First-principles data

Calculations on the product complex of the vapor-phase ligand redistribution WHF5 + AlH3 → WH2F4 + AlH2F (singlet spin state) with ωB97X-D3(BJ) yield a r_Al–F (bond formed during the reaction) of 1.82 Å and a MBO of the Al–F bond that forms in the reaction of 0.61.
With ωB97X-D3(BJ), we obtain for the pre-reaction complex of the gas-phase ligand exchange NbH2F3 + AlH3 → NbH3F2 + AlH2F (singlet spin state) a r_Al–F (bond formed during the reaction) of 3.27 Å and a MBO of the Al–F bond that forms in the reaction of 0.00.
With ωB97X-D3(BJ), we obtain for the TS for the homogeneous vapor-phase exchange of ligands that converts AlH2F and SiH4 into AlH3 and SiH3F (via the spin-singlet route) a length of the Al-F bond being cleaved of 1.82 Å, a Mayer bond order (MBO) of the Al–F bond being broken of 0.57, a length of the Si-H bond being cleaved of 1.74 Å, a Mayer bond order (MBO) of the Si–H bond being broken of 0.46, an Al···H separation in the nascent bond of 1.69 Å and a MBO of the forming Al–H bond of 0.49.